Calculated properties

Formula & System & Functional & Remark & Result \\
\hline
clean (110) surface of tungsten & I atom (bonded to C, and to 2 W of the surface) of intact adsorbed EtI, adsorbate coverage of 0.88 per nm² & r2SCAN ΔSCF on r2SCAN+rVV10 geometries & its lab check passed, but had no case like this; at best metastable, as a reacted form is lower & E$_{B}$(I 3d5/2) (E$_{F}$ = 0, calibrated to one experimental line) 620.80 eV \\
(101) surface of α-cristobalite SiO$_{2}$ with 4.9 Q³ silanols per nm² & reaction Al-O-H* + SiMe3(NMe2) → Al-O-SiMe3* + HNMe2 (next cycle's ligand exchange; following O-H* + AlMe3 → O-AlMe2* + CH4 and then O-AlMe2* + H2O → O-AlMe(OH)* + CH4 and then O-AlMe(OH)* + H2O → O-Al(OH)2* + CH4; the grafted Al is bonded to one O and one OH of the surface), simulation cell of area 1.63 nm² & HSE06-D3(BJ)//r2SCAN+rVV10 with a ωB97M-V cluster correction & not checked against measurements; includes a rearrangement of the surface; the starting surface has a lower form & E$_{ads}$ before reaction (negative = bound) -1.31 eV \\